First-principles data

When potassium actinium plutonium telluride (K3AcPu2Te6) (C2/m, No. 12) is calculated with r²SCAN+rVV10, the formation energy is -1.55 eV per atom.
When the Y-Tl compound Y3Tl5 (Cmcm, No. 63) is calculated with DFT (r2SCAN), the states at the Fermi level per eV per atom of its element (Y 4d) is 0.73, the states at the Fermi level per eV per atom of its element (Tl 6s) is 0.036 and the states at the Fermi level per eV per atom of its element (Tl 6p) is 0.28.
We ran r²SCAN+rVV10 on NaLa2AgSe4 (P2/m) and found that its nearest neighbours (Ag–Se) is 2.96 Å, its nearest neighbours (La–Se) is 2.99 Å and its nearest neighbours (Na–Se) is 2.99 Å.
When Ag6ReF12 (R-3) is calculated with DFT (r2SCAN), the magnetisation is 0.040 T and the spin polarisation at Fermi level is 100 %.